Calculated properties

Formula & Method & Remark & Dissociation energy at 0 K [eV] \\
\hline
the gas-phase dissociation ZnEt(OSiH3)⁺ → ZnEt + SiH3O⁺ (rearranged) & ωB97M-V//ωB97X-D3(BJ) & not checked against measurements & 1.26 \\